With PBE, we obtain for the (11-20) surface of MoSi3C4 [P3m1] (6.2 Å film) an ionization potential of 4.92 eV. With r2SCAN+rVV10, we obtain for rock salt lead(II) telluride(110) surface (thickness t = 9.1 Å) an ionization potential of 4.88 eV. As measured, PbTe (Fm-3m) has an ionisation energy of 5 eV (photoemission threshold). With HSE06, we obtain for zinc blende ZnSe(110) surface (thickness t = 11.8 Å) an ionization potential of 6.24 eV. Measurements on it find an ionisation energy of 6.82 eV ((110) face, photothreshold). Calculations on a nanosheet of 2H-tungsten telluride [P6_3/mmc] (3-layer stack) with optB88-vdW yield an ionization potential of 4.89 eV. With PBEsol, we obtain for a (100) thin film of As2GaIn (thickness ≈ 12 Å, indexed as {11-20} in the underlying hexagonal cell) an ionization potential of 5.00 eV. Calculations on a nanosheet of SSeW [R3m] (2-layer stack) with LDA (remark: doubtful) yield an ionization potential of 4.61 eV. Calculations on strontium sulfite(010) surface [P2_1/m] (thickness t = 10.5 Å) with vdW-DF2 yield an ionization potential of 6.31 eV. Calculations on the (11-20) surface of Mg2SSe [P3m1] (10.4 Å film) with PW91 yield an ionization potential of 6.34 eV.